DFT results

In3WO6 (C222_1) | DFT-r2SCAN | cell volume per atom 14.1 Å³ per atom
Zn3WO6 (Pbca) | DFT-r2SCAN | net spin moment 0.00 μB/atom
ZrSnO4 (Cmmm) | DFT-r2SCAN | formation energy per atom -2.76 eV/atom
ZnSi2O5 (Pc) | DFT-r2SCAN | formation energy per atom -2.67 eV/atom
Y4ScRh6Ge6 (Im-3m) | DFT-r2SCAN | cell volume per atom 18.1 Å³ per atom
LuYMn4 (F-43m) | DFT-r2SCAN | formation energy per atom -0.10 eV/atom
FeBSe3 (Pmma), no spin | r2SCAN+rVV10 | formation energy per atom -0.02 eV/atom
Ca3La2As4 (Cmcm), treated as non-magnetic | DFT-r2SCAN | formation energy per atom -1.44 eV/atom
Mg3B2I12(0001) (P-3) | DFT-r2SCAN | specific surface energy 0.02 J m-2
BaFe2O3 (I4_1/amd) | DFT-HSE06 | theoretical direct band gap 2.15 eV | density ρ 5.30 g cm⁻³ | energy relative to competing phases 107 meV/atom
Sb2TeS2(100) (P2/c) | r2SCAN+rVV10 | specific surface energy 0.16 J m-2
Ir2WTe6 (C2/c) | r2SCAN+rVV10 | density ρ 9.28 g cm⁻³ | energy relative to competing phases 49 meV/atom | atomisation energy per atom 4.51 eV/atom
Ti5Ge (C2/m) | DFT-r2SCAN | density ρ 5.21 g cm⁻³ | energy relative to competing phases 81 meV/atom | atomisation energy per atom 4.80 eV/atom | total density of states (TDOS) at E_F 1.01 per eV per atom
CaPd4Si2(100) (P4_2/mnm) | DFT-r2SCAN | specific surface energy 1.36 J m-2
AlBO3 (Pna21) | DD-r2SCANH | theoretical bandgap energy 10.86 eV
NiCoIr2O6 (Pmn2_1) | r2SCAN+U (remark: the magnetic order is undecided) | largest local moment 2.56 Bohr magnetons | saturation magnetic polarisation J_s 0.00 T | magnitude of the spin polarisation P at the Fermi energy 0.00 % | lowest energy among non-FM spin configurations, referenced to FM -71 meV per magnetic atom
Ti2VZn (P4_2/mmc) | DFT-r2SCAN | net spin moment 0.00 μB/atom
ScWAs3 (C2/m) | r2SCAN+rVV10 | cell volume per atom 19.0 Å³ per atom
TiWSn2 (C2/m) | DFT-r2SCAN | net spin moment 0.00 μB/atom
BiRuO4 (P1) | DFT-HSE06 | largest local moment 1.40 Bohr magnetons | saturation magnetic polarisation J_s 0.00 T | lowest energy among non-FM spin configurations, referenced to FM -242 meV per magnetic atom
Ti4FeNi3Pb3Bi (R3m) | DFT-r2SCAN | cell volume per atom 18.3 Å³ per atom
PtHfTeSe6 (P1) | r2SCAN+rVV10 | theoretical bandgap energy 0.00 eV
Ag5BiSeS3 (P2_1) | r2SCAN+rVV10 | cell volume per atom 20.7 Å³ per atom
Ta2MoC2 (P4/nmm) | DFT-r2SCAN | cell volume per atom 12.1 Å³ per atom